[r2SCAN on HSE06 geometries] diamond (carbon), V_C-Be_C pair, charge -1, spin 1/2, about Cs symmetry, nucleus: C with 3 C at 1.50 to 1.53 Å and 1 Be at 1.81 Å, 2.97 Å from the atom with the most spin, mean of 2 alike (remark: in a test radical the isotropic part was over 25% off the all-electron value): isotropic ¹³C hyperfine coupling constant = -9.22 MHz, ¹³C anisotropic hyperfine parameter b (A∥ = a + 2b) = -3.39 MHz